Calculated properties

Crystal	Symmetry	Method	Wavelength (dip in reflectance) [nm]	Reflectance (dip in reflectance) [%]
AgCu2AlSe4	#121	r²SCAN	580	3
YZnGe2	#139	r²SCAN	500	45
TiAg4Zn5	P4/mmm	r²SCAN	400	54
LaY2Pd2AgIn3	#38	r²SCAN	400	46
LiSr3Cd	#63	r²SCAN	480	39
LuCu6O8I	Fm-3m	r²SCAN	570	23
MnCo5	#65	r²SCAN	700	52
chromium germanium carbide	#166	r²SCAN	530	50